Computed values

Formula & System & Functional & WBI(Zn–Te_leaving) & IAO atomic charge at the Zn centre [e] & IAO charge on the leaving Te [e] & Zn–F Wiberg index for the newly created bond \\
\hline
intermediate state in Zn-Te bond cleavage by HF(aq) in ZnTe modeled as the cluster Zn(OH)(H$_2$O)$_2$-TeH & 3 further explicit waters, etchant at 1 mol/L, a path on which the metal first binds the new group; at this point: with the bond whole and a new group other than water on the metal & ωB97M-V/SMD//B3LYP-D4 & 0.46 & 1.43 & -0.66 & 0.12 \\